Relaxed structures from a DFT study of interstitial N near the interface of amorphous HfO2 on amorphous In3GaZn2O8

They can include metastable forms and reference structures, such as a clean host or a free molecule. Learned potentials proposed many of the starting structures, and made any amorphous part.

A periodic cell (Ga10Hf40In30NO160Zn20, charge -2, net moment 1 μB), relaxed in r2SCAN:
261
Lattice="11 0 0 0 11 0 0 0 26.6804" pbc="T T T"
O 4.238 5.674 0.264
In 1.743 9.186 0.254
O 5.067 10.974 0.526
Ga 0.795 4.014 0.732
O 3.474 8.165 0.725
In 9.602 1.746 0.928
O 10.491 5.329 0.872
Zn 5.149 1.923 1.13
O 0.448 7.676 1.095
N 6.928 5.189 1.415
Zn 6.947 7.477 1.436
O 8.868 7.291 1.527
O 7.449 9.572 1.457
O 0.543 2.523 1.846
In 9.661 9.332 1.792
In 4.788 9.406 1.938
O 0.719 10.109 1.883
O 1.931 4.908 2.033
In 1.843 0.878 2.054
O 5.947 4.801 2.217
In 3.776 6.214 2.191
In 8.862 5.234 2.334
Zn 7.194 0.216 2.442
O 3.54 2.107 2.394
Ga 0.789 6.386 2.406
O 9.22 0.336 2.496
O 9.13 3.146 2.654
O 6.28 2.003 2.751
O 5.407 7.48 2.75
O 3.13 10.345 2.953
O 2.208 7.215 3.295
Zn 2.839 3.605 3.38
O 10.553 5.795 3.648
O 5.771 10.434 3.602
Zn 4.359 0.784 3.754
Zn 5.659 3.582 3.799
In 1.61 9.127 3.769
Zn 7.943 2.265 3.872
In 10.913 3.35 3.936
O 10.333 8.981 3.873
O 4.218 4.89 4.079
O 0.73 1.218 4.159
O 7.931 5.657 4.238
In 10.037 0.018 4.545
In 5.806 6.616 4.724
In 9.317 7.316 4.744
O 8.07 0.622 4.957
O 1.732 3.658 4.996
O 7.34 8.05 5.007
O 3.621 1.433 5.378
O 6.907 3.117 5.391
In 6.677 9.892 5.436
O 9.67 3.535 5.609
Ga 8.07 4.627 5.797
O 1.924 9.152 5.838
O 3.989 6.973 5.853
In 1.607 1.539 6.121
In 2.745 5.242 6.071
O 6.346 5.43 6.378
O 10.802 0.166 6.521
O 4.788 9.781 6.476
O 9.922 8.099 6.574
Ga 3.447 8.495 6.671
Ga 4.29 0.529 6.836
In 7.672 1.48 6.883
Zn 5.5 3.611 6.93
Zn 0.386 9.288 6.995
O 8.9 5.443 7.293
O 1.077 5.607 7.304
O 7.531 10.42 7.267
O 5.632 1.641 7.421
O 3.792 4.208 7.516
In 10.583 4.088 7.614
O 2.75 0.522 7.813
O 0.847 2.402 7.932
Ga 9.144 7.17 7.914
O 9.05 2.399 8.073
Zn 6.438 6.1 8.15
In 10.368 0.67 8.539
O 2.979 8.167 8.48
O 7.545 7.62 8.749
O 6.375 4.122 8.809
Zn 1.399 6.69 8.881
O 0.582 9.828 8.901
In 7.079 9.768 9.15
O 10.419 7.071 9.25
Zn 5.448 1.365 9.43
Zn 2.134 2.147 9.359
In 2.692 10.087 9.412
In 4.346 4.506 9.551
O 4.931 10.451 9.628
O 5.307 6.467 9.749
O 7.302 1.191 9.767
In 8.039 3.37 9.769
O 10.039 4.321 9.771
O 9.127 10.075 9.755
O 4.026 2.5 9.909
O 2.652 5.675 10.144
Ga 10.572 8.831 10.268
O 10.467 1.296 10.499
In 3.668 7.458 10.568
O 2.315 0.606 10.737
Ga 9.794 5.972 10.769
O 1.288 7.893 10.773
In 6.967 7.107 11.036
O 1.664 3.08 11.177
O 7.993 5.316 11.171
O 6.606 9.141 11.166
In 8.611 0.608 11.278
O 9.163 7.714 11.315
In 10.629 3.117 11.608
O 3.472 9.211 11.613
Ga 5.103 10.171 11.592
Zn 0.776 0.43 11.835
O 8.522 2.746 11.788
In 3.565 2.006 11.953
O 4.038 4.144 12.092
In 2.043 4.928 12.055
O 10.847 9.733 12.075
O 10.864 5.303 12.171
O 5.419 0.937 12.259
O 5.265 6.857 12.472
In 1.388 8.386 12.799
Zn 8.087 4.293 12.905
O 8.085 10.722 13.047
O 10.802 1.532 13.142
In 9.139 8.821 13.096
Ga 4.989 5.2 13.216
O 2.252 6.515 13.457
O 2.598 1.032 13.567
O 5.191 9.886 13.672
O 6.404 4.182 13.757
O 1.208 3.935 13.927
O 10.691 7.602 13.93
Zn 5.819 8.057 13.945
O 7.684 7.704 14.01
Hf 6.359 0.447 14.202
Zn 3.372 10.41 14.344
O 9.256 4.679 14.395
Hf 0.078 5.683 14.377
Zn 9.77 0.73 14.669
Hf 1.165 2.079 14.668
O 2.256 8.807 14.718
O 4.33 5.342 14.977
O 5.211 1.973 15.062
O 8.069 0.461 15.396
Hf 3.114 6.985 15.383
O 0.463 10.956 15.373
Zn 8.312 6.745 15.509
O 10.41 2.44 15.662
Hf 5.827 3.937 15.724
O 4.884 8.001 15.661
O 1.521 5.855 15.949
O 2.454 2.425 16.207
O 5.835 10.797 16.164
O 7.496 2.844 16.343
O 6.969 5.484 16.342
O 10.029 6.013 16.258
O 3.102 10.778 16.298
Hf 9.266 3.923 16.386
Hf 1.359 9.764 16.645
Hf 4.339 1.264 16.822
O 7.638 7.973 17.012
Hf 5.801 8.961 17.178
Hf 7.78 0.956 17.31
O 4.677 3.437 17.311
O 2.507 7.853 17.315
O 10.802 8.329 17.372
O 0.106 4.115 17.595
O 9.47 10.707 17.642
Hf 0.63 6.457 17.692
Hf 1.987 3.339 17.897
O 8.615 4.667 18.186
O 5.93 1.302 18.297
O 9.211 2.083 18.268
Hf 7.078 6.044 18.312
Hf 9.027 8.834 18.309
O 5.305 7.409 18.408
O 4.486 9.911 18.519
O 7.216 10.052 18.506
O 1.282 10.686 18.462
O 3.351 1.918 18.659
O 2.176 5.18 18.733
O 0.875 2.14 19.107
Hf 10.469 0.57 19.224
O 5.972 4.846 19.314
Hf 3.584 8.156 19.342
Hf 5.23 3.031 19.42
Hf 10.023 3.678 19.42
O 10.656 5.869 19.5
O 8.341 7.206 19.465
O 1.454 7.711 19.722
O 9.995 9.499 19.979
Hf 5.891 10.711 20.026
Hf 2.49 0.676 20.058
O 6.81 2.455 20.486
Hf 1.506 5.77 20.636
O 3.609 6.596 20.642
O 4.5 1.036 20.709
O 9.81 1.938 20.706
O 8.679 4.503 20.701
O 2.706 9.702 20.705
O 5.083 9.058 20.912
O 0.63 0.179 20.99
O 0.46 3.99 21.026
O 4.264 3.697 21.106
Hf 9.271 6.341 21.129
Hf 0.69 9.074 21.174
O 7.329 10.668 21.373
O 2.282 1.924 21.689
O 0.079 6.973 21.868
Hf 7.48 3.479 21.993
Hf 0.302 2.134 22.078
O 8.007 7.601 22.076
Hf 4.38 5.5 22.2
O 6.39 5.189 22.369
O 2.242 5.623 22.511
Hf 4.13 2.136 22.631
Hf 3.896 9.128 22.587
Hf 8.192 9.517 22.648
O 1.948 8.558 22.798
O 10.208 9.38 22.769
O 4.162 0.028 23.111
O 8.834 5.338 23.054
O 6.167 2.337 23.219
O 4.795 7.36 23.245
O 8.881 2.587 23.264
O 4.011 4.038 23.581
O 0.584 0.647 23.709
O 0.421 3.228 23.796
Hf 7.24 6.572 23.801
Hf 1.322 6.856 23.803
O 7.265 8.634 24.246
O 8.607 10.898 24.23
O 3.198 1.838 24.549
Hf 9.702 4.176 24.536
Hf 7.494 1.681 24.664
Hf 10.493 10.206 24.681
O 6.12 0.152 24.894
O 10.919 5.869 24.871
O 3.744 9.184 24.859
O 5.727 5.767 24.969
O 2.781 6.29 24.986
O 0.576 8.46 25.219
Hf 4.114 0.112 25.282
Hf 1.15 1.845 25.269
O 7.988 3.505 25.447
O 8.404 6.241 25.46
Hf 3.827 4.229 25.557
Hf 4.447 7.338 25.606
Hf 7.27 9.871 26.064
O 10.824 0.505 26.187
O 10.55 3.055 26.152
O 2.114 3.494 26.241
O 9.282 9.106 26.184
O 5.27 3.035 26.251
Zn 6.66 4.625 26.278
Hf 10.036 7.068 26.337
O 2.362 0.269 26.476
O 6.036 8.253 26.529
O 7.909 0.929 26.601

A periodic cell (Ga10Hf40In30NO160Zn20, charge -1), relaxed in r2SCAN:
261
Lattice="11 0 0 0 11 0 0 0 26.6804" pbc="T T T"
O 4.527 5.814 0.221
In 1.734 9.278 0.283
O 4.956 0.172 0.6
Ga 0.863 4.074 0.727
O 3.419 8.216 0.742
O 10.579 5.415 0.937
In 9.649 1.837 0.966
Zn 5.028 2.007 1.113
Zn 6.853 7.178 1.109
O 0.421 7.823 1.207
O 7.441 9.67 1.438
O 8.829 7.307 1.5
O 7.017 5.066 1.619
In 9.576 9.384 1.815
O 0.611 2.623 1.917
O 2.022 5.055 1.934
In 4.932 9.475 1.86
O 0.684 10.238 1.936
In 1.91 0.953 1.995
In 3.721 6.487 2.044
Zn 7.195 0.413 2.245
In 8.915 5.273 2.357
Ga 0.792 6.431 2.421
O 9.219 0.416 2.5
O 3.561 2.192 2.469
O 6.384 2.199 2.61
O 5.487 7.545 2.639
O 9.177 3.192 2.788
Zn 5.945 4.037 2.754
O 3.157 10.384 2.903
Zn 3.001 3.821 3.314
O 2.176 7.297 3.317
O 4.568 5.043 3.543
O 5.801 10.636 3.533
O 10.546 5.914 3.672
In 1.574 9.217 3.669
Zn 4.282 0.817 3.798
O 10.258 9.067 3.89
Zn 7.816 2.392 3.975
In 10.995 3.389 3.998
O 0.688 1.298 4.273
O 7.943 5.646 4.278
In 9.97 0.109 4.51
In 5.798 6.613 4.627
In 9.256 7.369 4.696
O 1.843 3.965 4.815
O 7.297 8.098 4.927
O 8.035 0.681 4.976
In 6.65 9.952 5.327
O 3.508 1.332 5.453
O 7.054 3.102 5.662
O 9.795 3.659 5.664
O 3.878 6.942 5.69
O 1.856 9.296 5.739
Ga 8.092 4.654 5.871
In 1.55 1.184 6.219
In 2.628 5.307 6.2
O 6.312 5.516 6.35
O 4.758 9.726 6.354
O 10.678 0.042 6.52
Ga 3.366 8.492 6.521
O 9.916 7.943 6.573
Ga 4.261 0.434 6.884
Zn 5.498 3.611 6.852
In 7.627 1.442 6.966
Zn 0.343 9.178 6.975
O 7.458 10.369 7.222
O 5.563 1.595 7.414
O 3.819 4.245 7.488
O 8.817 5.32 7.468
O 1.026 5.549 7.463
In 10.588 3.993 7.671
O 2.736 0.32 7.887
O 0.855 2.268 7.92
Ga 9.14 7.062 7.948
O 9.078 2.331 8.093
Zn 6.351 6.079 8.156
O 2.84 8.107 8.257
In 10.318 0.582 8.557
O 6.333 4.092 8.797
O 7.529 7.563 8.751
O 0.503 9.766 8.863
Zn 1.47 6.733 8.965
In 7.022 9.684 9.101
O 10.412 7.024 9.29
Zn 5.412 1.318 9.419
Zn 2.131 1.946 9.35
In 4.308 4.468 9.539
In 2.648 9.811 9.508
O 4.966 10.388 9.6
O 7.28 1.202 9.713
O 9.054 10.028 9.733
In 8.014 3.362 9.752
O 10.048 4.243 9.802
O 5.265 6.438 9.815
O 3.984 2.452 9.886
O 2.645 5.643 10.227
Ga 10.514 8.799 10.253
O 10.433 1.203 10.516
O 2.313 0.459 10.733
O 1.338 8.009 10.705
Ga 9.798 5.907 10.782
In 7.002 7.061 10.997
In 3.748 7.197 11.101
O 1.648 2.961 11.185
O 8 5.257 11.169
O 6.643 9.094 11.171
In 8.534 0.563 11.255
O 9.158 7.659 11.333
In 10.601 3.032 11.597
O 3.541 9.158 11.591
Ga 5.147 10.13 11.571
Zn 0.767 0.384 11.847
O 8.49 2.692 11.768
In 3.557 1.924 11.932
O 4.051 4.074 12.096
In 2.025 4.788 12.105
O 10.805 9.689 12.069
O 5.428 0.894 12.235
O 10.866 5.241 12.179
O 5.387 6.764 12.537
In 1.34 8.342 12.781
Zn 8.044 4.21 12.909
O 10.803 1.497 13.15
In 9.129 8.793 13.101
O 8.076 10.699 13.052
O 2.577 6.585 13.184
Ga 4.978 5.105 13.267
O 2.595 0.988 13.559
O 5.205 9.851 13.67
O 6.391 4.099 13.805
O 1.215 3.913 13.95
O 10.707 7.503 13.876
Zn 5.862 8.042 13.992
O 7.718 7.7 14.072
Hf 6.351 0.426 14.224
Zn 3.375 10.366 14.33
O 9.202 4.581 14.411
Hf 10.974 5.585 14.384
Zn 9.766 0.703 14.68
Hf 1.166 2.02 14.692
O 2.24 8.77 14.658
O 4.308 5.301 15.001
O 5.195 1.935 15.093
Hf 3.12 6.991 15.349
O 8.06 0.465 15.402
O 0.464 10.919 15.369
Zn 8.292 6.723 15.572
O 10.421 2.416 15.668
O 4.884 7.975 15.674
Hf 5.804 3.906 15.784
O 1.484 5.889 15.834
O 2.443 2.368 16.223
O 5.838 10.759 16.17
O 9.998 5.958 16.253
O 3.1 10.722 16.279
O 7.47 2.823 16.392
Hf 9.255 3.867 16.439
O 6.947 5.462 16.372
Hf 1.359 9.724 16.669
Hf 4.326 1.208 16.846
O 7.632 7.947 17.051
O 2.463 7.821 17.248
Hf 5.791 8.94 17.207
Hf 7.78 0.939 17.329
O 4.605 3.412 17.329
O 10.786 8.294 17.383
O 0.155 4.126 17.586
Hf 0.659 6.428 17.674
O 9.463 10.698 17.656
Hf 2.042 3.336 17.906
O 9.24 2.103 18.239
O 8.642 4.672 18.217
O 5.931 1.285 18.31
Hf 7.085 6.03 18.338
Hf 9.03 8.819 18.338
O 5.306 7.383 18.436
O 4.476 9.9 18.511
O 7.212 10.035 18.517
O 1.272 10.678 18.456
O 3.356 1.879 18.669
O 2.203 5.199 18.739
O 0.897 2.149 19.107
Hf 10.477 0.582 19.218
O 5.976 4.792 19.264
Hf 10.074 3.701 19.438
Hf 3.646 8.125 19.446
Hf 5.222 3.004 19.459
O 10.688 5.878 19.513
O 8.34 7.2 19.504
O 1.505 7.718 19.746
O 9.991 9.505 19.991
Hf 5.892 10.703 20.032
Hf 2.484 0.664 20.064
O 6.819 2.45 20.507
O 4.499 1.024 20.712
O 9.833 1.955 20.693
O 8.74 4.498 20.743
Hf 1.528 5.795 20.673
O 2.695 9.717 20.728
O 3.635 6.593 20.771
O 5.052 9.042 20.872
O 0.618 0.184 20.989
O 0.514 3.992 21.043
O 4.305 3.692 21.168
Hf 9.248 6.36 21.174
Hf 0.677 9.081 21.186
O 7.298 10.657 21.401
O 2.29 1.888 21.7
O 0.057 6.996 21.874
Hf 7.464 3.521 21.996
Hf 0.315 2.135 22.079
O 8.003 7.63 22.118
O 6.377 5.252 22.22
Hf 4.355 5.421 22.381
O 2.209 5.699 22.595
Hf 3.867 9.179 22.583
Hf 4.13 2.078 22.653
Hf 8.184 9.533 22.692
O 1.908 8.6 22.816
O 10.204 9.41 22.807
O 4.297 0.006 23.124
O 8.724 5.335 23.123
O 6.16 2.438 23.28
O 8.881 2.61 23.263
O 4.942 7.615 23.283
O 3.707 3.869 23.572
O 0.581 0.679 23.716
O 0.431 3.245 23.804
Hf 7.057 6.596 23.777
Hf 1.297 6.933 23.858
O 7.275 8.698 24.296
O 8.607 10.954 24.272
O 5.162 5.634 24.434
Hf 9.729 4.182 24.513
O 3.175 1.688 24.557
Hf 7.511 1.75 24.689
Hf 10.492 10.265 24.698
O 10.85 5.94 24.882
O 3.558 9.222 24.868
O 6.126 0.255 24.973
O 2.703 6.425 25.142
Hf 4.129 0.081 25.337
Hf 1.185 1.884 25.27
O 0.571 8.518 25.281
O 8.063 3.544 25.495
Hf 3.852 4.375 25.515
O 8.462 6.46 25.468
Hf 4.491 7.442 25.505
N 7.052 6.398 25.891
Hf 7.315 9.94 26.055
O 10.833 0.587 26.197
O 10.599 3.143 26.203
O 2.173 3.518 26.244
O 9.326 9.187 26.246
O 5.255 3.166 26.288
Zn 6.683 4.548 26.442
Hf 10.131 7.172 26.412
O 5.759 8.705 26.538
O 2.345 0.327 26.553
O 7.934 1.021 26.657

A periodic cell (Ga10Hf40In30NO160Zn20, charge -1), relaxed in r2SCAN:
261
Lattice="11 0 0 0 11 0 0 0 26.6804" pbc="T T T"
In 1.597 9.331 0.282
O 4.197 5.601 0.404
O 4.985 0.051 0.553
N 5.676 8.016 0.629
Ga 0.796 4.108 0.73
O 3.145 8.124 0.748
O 10.437 5.472 0.871
In 9.659 1.827 0.976
Zn 5.039 1.915 1.049
O 0.138 7.863 1.194
O 7.605 9.732 1.266
O 6.991 5.235 1.506
O 0.545 2.628 1.895
Zn 6.878 7.332 1.888
In 9.623 9.369 1.877
O 1.836 5.033 2.04
In 4.741 9.447 1.956
O 0.687 10.254 1.953
In 1.86 0.976 2.058
Zn 7.19 0.353 2.229
In 3.595 6.458 2.183
O 3.544 2.174 2.413
In 8.859 5.216 2.39
Ga 0.634 6.47 2.408
O 8.699 7.432 2.421
O 9.212 0.422 2.517
Zn 5.897 4.071 2.548
O 6.342 2.193 2.569
O 9.108 3.157 2.785
O 3.115 10.414 2.992
O 5.159 7.582 3.1
O 2.003 7.319 3.321
Zn 2.963 3.759 3.361
O 4.53 4.931 3.541
O 5.818 10.601 3.507
O 10.526 5.741 3.701
Zn 4.352 0.876 3.763
In 1.551 9.244 3.796
Zn 7.728 2.344 3.971
In 10.95 3.462 3.99
O 10.337 9.142 3.994
O 0.702 1.319 4.228
O 7.822 5.522 4.289
In 9.966 0.168 4.535
In 9.148 7.375 4.584
In 5.675 6.49 4.812
O 1.839 3.777 4.932
O 7.995 0.613 4.971
O 7.203 7.97 5.133
In 6.614 9.872 5.338
O 3.556 1.343 5.419
O 7.029 3.004 5.686
O 9.764 3.6 5.689
Ga 8.045 4.572 5.872
O 3.781 6.809 5.865
O 1.87 9.168 5.861
In 1.575 1.409 6.174
In 2.573 5.164 6.321
O 6.231 5.348 6.429
O 4.719 9.667 6.377
O 10.732 0.111 6.521
O 9.879 7.911 6.491
Ga 3.364 8.403 6.648
Ga 4.235 0.394 6.851
Zn 5.449 3.494 6.901
Zn 0.251 9.196 6.926
In 7.625 1.377 6.974
O 7.448 10.315 7.226
O 5.555 1.507 7.437
O 8.736 5.314 7.462
O 0.952 5.541 7.498
O 3.75 4.069 7.579
In 10.503 3.993 7.699
O 2.698 0.399 7.833
O 0.843 2.335 7.935
Ga 9.098 7.081 7.885
O 9.051 2.292 8.121
Zn 6.479 5.966 8.194
O 2.969 8.086 8.473
In 10.362 0.59 8.562
O 6.334 3.986 8.84
O 7.52 7.561 8.753
O 0.512 9.73 8.848
Zn 1.354 6.686 9.013
In 7.026 9.68 9.12
O 10.336 7.019 9.259
Zn 5.402 1.277 9.435
Zn 2.114 2.061 9.372
In 2.617 9.964 9.438
In 4.345 4.416 9.602
O 4.889 10.361 9.611
O 7.265 1.112 9.744
O 9.076 10.019 9.736
In 8.009 3.297 9.799
O 10.011 4.235 9.817
O 5.332 6.36 9.77
O 3.99 2.412 9.925
O 2.669 5.641 10.185
Ga 10.499 8.774 10.259
O 10.441 1.226 10.518
In 3.742 7.378 10.604
O 2.273 0.517 10.735
O 1.241 7.878 10.731
Ga 9.765 5.912 10.78
In 6.98 7.059 11.055
O 6.571 9.082 11.145
O 1.646 3.017 11.175
O 7.978 5.253 11.179
In 8.57 0.538 11.267
O 9.134 7.662 11.34
In 10.61 3.053 11.636
O 3.445 9.137 11.59
Ga 5.078 10.117 11.586
O 8.492 2.671 11.803
Zn 0.751 0.379 11.863
In 3.543 1.944 11.958
O 4.045 4.087 12.078
In 2.037 4.857 12.071
O 10.817 9.682 12.062
O 5.402 0.887 12.232
O 10.858 5.256 12.165
O 5.243 6.821 12.457
In 1.377 8.339 12.774
Zn 8.096 4.238 12.923
O 8.054 10.661 13.04
In 9.135 8.781 13.117
O 10.793 1.494 13.159
Ga 4.978 5.159 13.209
O 2.249 6.478 13.43
O 2.588 0.983 13.562
O 5.179 9.847 13.64
O 6.407 4.17 13.752
O 1.209 3.889 13.921
O 10.691 7.563 13.922
Zn 5.813 8.022 13.939
O 7.671 7.643 13.988
Hf 6.352 0.416 14.194
Zn 3.377 10.369 14.347
O 9.271 4.631 14.399
Hf 0.083 5.646 14.376
Zn 9.775 0.711 14.701
Hf 1.173 2.034 14.689
O 2.255 8.777 14.683
O 4.332 5.321 14.964
O 5.229 1.963 15.052
O 8.064 0.447 15.393
Hf 3.115 6.971 15.369
O 0.472 10.934 15.37
Zn 8.321 6.727 15.51
O 10.43 2.418 15.684
Hf 5.844 3.931 15.725
O 4.889 7.977 15.652
O 1.532 5.828 15.934
O 5.811 10.765 16.12
O 2.479 2.417 16.197
O 10.039 5.994 16.249
O 7.515 2.84 16.346
O 3.099 10.77 16.283
Hf 9.288 3.908 16.409
O 6.984 5.474 16.35
Hf 1.372 9.747 16.658
Hf 4.351 1.248 16.808
O 7.67 7.975 16.995
Hf 5.826 8.95 17.155
Hf 7.816 0.967 17.314
O 4.69 3.443 17.306
O 2.506 7.849 17.28
O 10.811 8.323 17.371
O 0.135 4.123 17.601
O 9.508 10.72 17.648
Hf 0.649 6.453 17.681
Hf 2.023 3.348 17.885
O 8.638 4.666 18.208
O 5.957 1.303 18.271
O 9.247 2.1 18.266
Hf 7.104 6.05 18.316
Hf 9.046 8.841 18.311
O 5.334 7.415 18.4
O 4.509 9.919 18.483
O 7.238 10.057 18.466
O 1.304 10.68 18.465
O 3.381 1.918 18.642
O 2.212 5.189 18.72
O 0.916 2.15 19.101
Hf 10.505 0.587 19.224
O 5.996 4.862 19.324
Hf 3.631 8.174 19.348
Hf 5.258 3.039 19.407
Hf 10.06 3.701 19.434
O 8.383 7.209 19.446
O 10.701 5.888 19.502
O 1.507 7.733 19.704
O 10.008 9.508 20.005
Hf 5.916 10.728 19.991
Hf 2.534 0.693 20.055
O 6.867 2.498 20.437
Hf 1.554 5.791 20.62
O 3.649 6.609 20.638
O 4.548 1.065 20.696
O 9.862 1.957 20.707
O 2.761 9.729 20.693
O 8.758 4.545 20.751
O 5.127 9.076 20.881
O 0.678 0.2 20.985
O 0.521 4.005 21.02
O 4.335 3.711 21.118
Hf 9.316 6.399 21.153
Hf 0.761 9.093 21.153
O 7.385 10.751 21.291
O 2.339 1.947 21.682
O 0.143 7.007 21.863
Hf 7.471 3.54 21.952
O 8.031 7.682 22.006
Hf 0.367 2.164 22.063
Hf 4.429 5.517 22.199
O 6.436 5.255 22.385
O 2.292 5.625 22.498
Hf 8.314 9.597 22.519
Hf 4.173 2.16 22.646
Hf 3.989 9.136 22.598
O 2.043 8.558 22.767
O 10.319 9.43 22.756
O 4.236 0.041 23.114
O 8.855 5.497 23.113
O 6.202 2.397 23.188
O 8.898 2.691 23.231
O 4.942 7.388 23.198
O 4.067 4.065 23.593
O 0.673 0.699 23.704
O 0.456 3.257 23.793
Hf 7.186 6.732 23.805
Hf 1.435 6.881 23.782
O 7.391 8.803 24.097
O 8.688 0.017 24.195
Hf 9.74 4.224 24.468
O 3.253 1.86 24.574
Hf 10.562 10.272 24.634
Hf 7.522 1.826 24.657
O 10.974 5.917 24.821
O 6.16 0.311 24.938
O 3.743 9.191 24.875
O 2.849 6.257 24.992
O 5.742 5.849 25.072
O 0.652 8.484 25.191
Hf 4.157 0.109 25.289
Hf 1.201 1.905 25.281
O 8.031 3.654 25.415
O 8.388 6.474 25.52
Hf 3.874 4.276 25.583
Hf 4.414 7.376 25.772
Hf 7.494 10.042 25.936
O 6.177 8.506 26.058
O 9.399 9.14 26.104
O 10.861 0.569 26.179
O 10.585 3.157 26.174
Hf 10.118 7.137 26.181
O 5.362 3.131 26.295
O 2.152 3.527 26.285
Zn 6.754 4.769 26.346
O 2.368 0.335 26.497
O 7.998 1.098 26.576
